Computed values

We ran DFT (r2SCAN) on an O atom (bonded to 1 In, 1 Ga and 1 Zn; 3.39 Å from the defect) at interstitial H (charge +1; as a hydroxyl; nearest metals Ga at 2.3 Å, In at 2.5 Å, In at 2.8 Å, In at 3.1 Å and Zn at 3.2 Å) in amorphous InGaZnO4 generated with a cooling rate of 3 K/ps (remark: such values missed their lab check; a learned potential made the glass) and found that its quadrupole coupling C_Q of ¹⁷O is -4.70 MHz and its field-gradient asymmetry η is 0.71. When one Kr atom in borophosphosilicate glass with three B and two P to 14 Si (modelled as Si28B6P4O75) (at one cell's bottleneck, in a ring of 5 Si, 1 B, 1 P and 7 O atoms, centred 2.05 Å from the nearest atom of the undisturbed glass, closest contact Kr to O 2.66 Å) is calculated with PBE0-D3(BJ) on r2SCAN+rVV10 geometries (remark: not checked against measurements; the glass is a bond-switching model), the barrier to permeation (highest point of the easiest path through the glass, relative to the free gas) is 1.63 eV and the barrier to diffusion (highest point of the easiest path through the glass, relative to the lowest site) is 1.75 eV. We ran DFT (PBEsol) on ZrO2 in the tetragonal P42/nmc structure with Be replacing 3.12% of the cations, charge-balanced by vacancies on 1.56% of the O sites (Zr31BeO63 SQS supercell, one configuration, matched to the polar phase's (001) plane at 0% biaxial strain, own lowest-energy orientation) (remark: not checked against measurements; the tetragonal cell is distorted, and is tetragonal only on average) and found that its mean optical permittivity is 5.42. When Cu_5 on clean GaAs(110) (putative global minimum, unreacted with the surface) is calculated with DFT (PBEsol) (remark: the same calculation in r2SCAN+rVV10 missed its lab check; may include a change of the surface itself; an atom lies within the surface), the binding energy per atom against isolated adatoms (positive if bound) is 0.74 eV, the energy per atom relative to the bulk metal is 0.83 eV, the binding energy per atom against free atoms (positive if bound) is 3.24 eV and the energy to split into adsorbed clusters of 3 and 2 atoms is 0.98 eV. When an H atom (neighbours Ga at 1.63 Å (which has 4 O), In at 1.93 Å (5 O); nearest O at 2.39 and 2.54 Å) at an O vacancy holding one H (charge -1; as H on metal; the missing O was bonded to 2 In and 2 Ga; nearest metals Ga at 1.8 Å, Ga at 2.2 Å, In at 2.3 Å, In at 2.3 Å and Ga at 3.4 Å) in amorphous 4:1:1 indium-gallium-zinc oxide is calculated with LAK on r2SCAN geometries (remark: such values missed their lab check, which had only other elements; a learned potential made the glass; the structure isn't a minimum in HSE06; it may ionize in a larger cell; metals trap two of the electrons, and in HSE06 such forms are almost never as stable as charge +1), the quadrupole coupling C_Q of ²H is 0.076 MHz and the field-gradient asymmetry η is 0.25. When an extra Mo atom in amorphous Zn2SiO4 (charge 0, mean over cells' lowest sites) is calculated with DFT (r2SCAN) (remark: not checked against measurements; a learned potential made the glass; charge or spin leaves the guest in some cells; an electronic state is unsure), the solution energy (against bulk Mo) is 2.13 eV and the solution energy (against a free Mo atom) is -3.48 eV. When the Sn + Te system (two neutral atoms in free space) (energetically most favorable electronic state identified) is calculated with scalar-relativistic r2SCAN, the highest occupied orbital energy (2.4 Å apart) is -6.25 eV. When the gas-phase reaction Si(CH3)3(OC(CH3)(CHC(CH3)(O))) → Si(CH3)3(OC(CH2)(CHC(CH3)(O))) + H is calculated with r2SCAN-D4//PBE0-D3(BJ) (remark: not checked against measurements), the reaction enthalpy at 298 K is 353.2 kJ/mol. When the reaction O-[C3H9Si]* + AlMe2(OiPr) → O-AlMe(OiPr)* + [C3H9Si]Me (AlMe2(OiPr) = isopropoxodimethylaluminium) at a full inhibitor layer of (dimethylamino)trimethylsilane (bound by SiMe3(NMe2) + H* → SiC3H9* + C2H7N; 2.8 per nm²), less one molecule per cell, on amorphous SiO2 with 4.1 OH per nm² (1.45 nm² cell, gas at 10 Pa) is calculated with transition-state theory on r2SCAN+rVV10 (remark: not checked against measurements; one patch of a glass that a learned potential made; the slab has a lower form; with estimated vibrations), the log10 of the prefactor of the reaction from the adsorbed state in s⁻¹ (250 °C) is 13.1 and the log10 of the rate constant of the reaction from the adsorbed state in s⁻¹ (250 °C) is -3.0. When Al(CH3CH(CH2)CH3)F2 adsorbed on Al-terminated RuAl(100) is calculated with RPBE//rev-vdW-DF2 (remark: the same calculation in rev-vdW-DF2 missed its lab check on binding energies), the harmonic free energy of adsorption at 10 Pa (200 °C) is -0.19 eV, the harmonic free energy of adsorption at 10 Pa (300 °C) is 0.10 eV and the harmonic free energy of adsorption at 10 Pa (400 °C) is 0.39 eV. We ran optB88-vdW//rev-vdW-DF2 on AlH2I adsorbed on the Al-terminated Al3Ti(110) surface (remark: the same calculation in rev-vdW-DF2 missed its lab check) and found that its adsorption energy (negative if bound) is -1.99 eV and its formation energy (against Al(s), HI(g) and H2(g)) is -2.24 eV. When an 8-layer stack of BN in Ab Bc Ca Ab Bc Ca Ab Bc stacking (bottom-up stacking notation, uppercase anions) is calculated with rev-vdW-DF2 with spin-orbit coupling (remark: not checked against measurements), the mean electrostatic potential at layer 8's atoms minus layer 7's (from the bottom) is 108.0 mV.